orthorhombic Fe3TiY2Ge4 (space group C222, orthorhombic) by MACE-MPA-0 (machine-learned potential) (remark: without LO-TO splitting) => highest zone-center phonon frequency 227 cm⁻¹
AgIrS2 (space group P-3m1) by r²SCAN => elastic constant C44 -0.93 GPa
tetragonal SnMgSb2 (space group I-42d, tetragonal) by r²SCAN (remark: without LO-TO splitting) => highest zone-center phonon frequency 256 cm⁻¹
rhombohedral BiFeO3 (space group R3c), +1.8% shear strain between [0001] and [11-20] by r2SCAN+rVV10 => net magnetic moment 0.00 μB per atom [experiment: BiFeO3 (perovskite): saturation moment per atom 0.01 μB (in a saturating field, 5 K, weak ferromagnetism of canted antiferromagnet, epitaxial film, SQUID magnetometry)]
tetragonal NiLi3O2 (space group P4_2/mnm, tetragonal) by SevenNet-0 (machine-learned potential) => volume 11.1 Å³ per atom
orthorhombic AlCd2NS2 (space group Cmc2_1, orthorhombic) by GW (G0W0 from r2SCAN) => theoretical band gap 2.74 eV
cubic PbAuPdZr (space group F-43m, cubic) by HSE => theoretical band gap 0.00 eV
La3SeO3 (space group R-3) by r²SCAN => density 5.894 g/cm³, mean distance to the nearest neighbour 2.513 Å, lattice constant a 7.048 Å, lattice constant c 21.37 Å, mean distance from the Se site to its 6 nearest neighbours 3.121 Å
cubic HfSi5N8 (space group F-43m, cubic) by LDA (VWN) => theoretical band gap 3.16 eV
orthorhombic Hg2MgPb3Te6 (space group Cmmm, orthorhombic) by MACE-MPA-0 (machine-learned potential) => bulk modulus 37 GPa
rhombohedral ScNa3Cl6 (space group R3, rhombohedral), lattice fixed to that of Na3LuCl6 by r²SCAN (remark: doubtful) => mean electron effective mass 6.82 electron masses
Zr3RuZn2 (space group I4/mmm), I4/mmm order with 67% unlike pairs by SG4 => density of states within about 0.4 eV of the Fermi level 0.636 states/eV per atom